DFT results

Task: estimate the transition-state theory on r²SCAN+rVV10 result for the reaction O-[C3H9Si]* + HfCp(OMe)3 → O-Hf(C5H5)(OMe)2* + [C3H9Si]OMe (HfCp(OMe)3 = (cyclopentadienyl)trimethoxohafnium) at a full inhibitor layer of (dimethylamino)trimethylsilane (bound by SiMe3(NMe2) + H* → SiC3H9* + C2H7N; 2.8 per nm²), less one molecule per cell, on amorphous SiO2 with 4.1 OH per 100 Å² of surface (A = 1.45 nm², P = 10 Pa) (remark: not checked against measurements; an unconfirmed saddle; one patch of a glass that a learned potential made; the separated products may be too high; the slab has a lower form; with estimated vibrations).
Answer: log10 of the net rate per site in s⁻¹ at 150 °C, ignoring competing reactions -16.8, log10 of the net rate per site in s⁻¹ at 250 °C, ignoring competing reactions -14.6 and log10 of the net rate per site in s⁻¹ at 350 °C, ignoring competing reactions -13.1